Formula & Symmetry & Theory & Calculated direct gap E$_g$,dir [eV] \\
\hline
SnGe2S6 & Fdd2 & RS-DDH & 3.979 \\
orthorhombic Al$_2$InNP$_2$ & Imm2, orthorhombic & HSE06 & 1.810 \\